Simulation summary

According to DFT-r2SCAN, Hg6S2Se3Te (P3m1) has a lowest ω_opt(Γ) (< 0 if imaginary) of 13.69 cm^-1.

According to MACE-MPA-0 (machine-learned potential), BaYTe₂ (R3̄m, rhombohedral) has a lowest ω_opt(Γ) (< 0 if imaginary) of 77.98 cm^-1.

According to DFT-PBEsol, Ag₂HgCl₂Br₂ (C2, monoclinic) ([001], [010] shear strain component = +3.38%) has a lowest ω_opt(Γ) (< 0 if imaginary) of 20.74 cm^-1.

At the DFT-PBEsol level, MgLu₂HfO₆ (R3̄, rhombohedral) shows a lowest ω_opt(Γ) (< 0 if imaginary) of 109.3 cm^-1, an average ε_∞ of 4.171, an average lattice thermal conductivity at 300 K of 7.358 W/m·K, a basal-plane (⊥ c) lattice thermal conductivity at T = 300 K of 9.202 W/m·K, a c-axis lattice thermal conductivity at 300 K of 3.671 W/m·K and an average κ_L at 300 K (isotopically pure) of 7.366 W/m·K.

At the HISS level, Cs₂MoF₅ (P4/mmm, tetragonal) (remark: not the ground state) shows a lowest ω_opt(Γ) (< 0 if imaginary) of 39.23 cm^-1.

According to DFT-PBEsol, RbYIn2F6 (R3) has a lowest ω_opt(Γ) (< 0 if imaginary) of 39.96 cm^-1, an average ε_∞ of 2.854, an isotropically averaged refractive index n(λ → ∞) of 1.690 and a Δn (n_e − n_o) of 0.011.

According to DFT-PBEsol, AgGa₃P₂Se₂ (P4̄m2, tetragonal) has a lowest ω_opt(Γ) (< 0 if imaginary) of 30.27 cm^-1.

According to DFT-HSE06, Nb₆WPt (I4/mmm, tetragonal) has a lowest ω_opt(Γ) (< 0 if imaginary) of 106.5 cm^-1.

At the DFT-r2SCAN level, ZrGeO₄ (zirconium germanate) (I4₁md, tetragonal) (using the ZrPbO₄ cell parameters) shows a lowest ω_opt(Γ) (< 0 if imaginary) of -249.3 cm^-1.

At the EAM (force field) level, Ta₃W₂Ti (P3m1, trigonal) shows a lowest ω_opt(Γ) (< 0 if imaginary) of 105.2 cm^-1.

At the DFT (LDA) level, Ag2TeBr6 (R-3) shows a lowest ω_opt(Γ) (< 0 if imaginary) of 25.95 cm^-1.

At the r2SCAN+D3(BJ) level, CdI2-type silicon disulfide (+3% (0001) biaxial strain) shows a lowest ω_opt(Γ) (< 0 if imaginary) of 237.8 cm^-1.

According to DFT-PBEsol, Ca₂SnTe₃ (Immm, orthorhombic) (uniaxial [010] strain of -2%) has a lowest ω_opt(Γ) (< 0 if imaginary) of 53.22 cm^-1.

Experimentally, ZrSiO4 (zircon, I41/amd) has a thermal conductivity of 0.05 W/(cm K) (ceramic) and a thermal conductivity of 0.0401 W/(cm K) (single crystal, in the basal plane, 318.7 K, natural crystal with some impurity). According to DFT-PBEsol, ZrSiO₄ (zirconium silicate) (I4̄m2, tetragonal) has a lowest ω_opt(Γ) (< 0 if imaginary) of 152.7 cm^-1, an average lattice thermal conductivity at 300 K of 4.811 W/m·K, a basal-plane (⊥ c) lattice thermal conductivity at T = 300 K of 4.866 W/m·K and an average κ_L at 300 K (isotopically pure) of 4.825 W/m·K.

At the DFT-r2SCAN level, PtAlPb (F4̄3m, cubic) shows a lowest ω_opt(Γ) (< 0 if imaginary) of 133.1 cm^-1.

At the DFT-r2SCAN level, CdHg4S5 (I-4) shows a lowest ω_opt(Γ) (< 0 if imaginary) of 24.27 cm^-1, an average lattice thermal conductivity at 300 K of 0.639 W/m·K, a basal-plane (⊥ c) lattice thermal conductivity at T = 300 K of 0.678 W/m·K, a c-axis lattice thermal conductivity at 300 K of 0.560 W/m·K and an average κ_L at 300 K (isotopically pure) of 0.640 W/m·K.

According to DFT-r2SCAN, In2PAs (P3m1) (on the lattice of In2PSb) has a lowest ω_opt(Γ) (< 0 if imaginary) of 41.73 cm^-1.

According to MACE-MPA-0 (machine-learned potential), BaSrTiNbO₆ (F4̄3m, cubic) has a lowest ω_opt(Γ) (< 0 if imaginary) of 72.30 cm^-1.

According to rVV10, Pt₃SeS₃Te₂ (P3m1, trigonal) (+1.2% (0001) biaxial strain) has a lowest ω_opt(Γ) (< 0 if imaginary) of 30.65 cm^-1.

According to DFT-HSE06, PdAuNiSn₂ (P3m1, trigonal) (+0.5% (101̄0) biaxial strain) has a lowest ω_opt(Γ) (< 0 if imaginary) of 59.26 cm^-1.

At the MACE-MPA-0 (machine-learned potential) level, B2 MnPd (Pm3̄m, cubic) (+1.2% (001) biaxial strain) (remark: not the ground state) shows a lowest ω_opt(Γ) (< 0 if imaginary) of 177.6 cm^-1.

According to GFN1-xTB (tight binding), RhIr7 (Fm-3m) has a lowest ω_opt(Γ) (< 0 if imaginary) of 88.60 cm^-1.

According to DFT-PBEsol, Ga₂AlN₂As (P3m1, trigonal) (using the Ga₂AlN₂P cell parameters) has a lowest ω_opt(Γ) (< 0 if imaginary) of 34.89 cm^-1.

At the DFT-PBEsol level, Ga₅PAs₂Sb₂ (Imm2, orthorhombic) (using the In₅PAs₂Sb₂ cell parameters) shows a lowest ω_opt(Γ) (< 0 if imaginary) of 53.60 cm^-1.